First-principles data

r2SCAN+rVV10 predicts that a neutral Mg atom on In's site in InP(110) clean surface (1.47 nm² simulation cell) has a Bader partial charge on magnesium in the outermost atomic layer of 1.58 e, a second-layer Mg Bader charge of 1.61 e, a net Bader charge on the Mg atom in the third atomic layer of 1.61 e, a q$_{Bader}$(Mg), fourth atomic layer of 1.62 e and a Bader charge of Mg in the fifth subsurface layer of 1.62 e. r2SCAN+rVV10 gives interstitial Mg in rhombohedral Bi2Te3 in R-3m a Q$_{Bader}$(Mg), q = +2 of 1.62 e.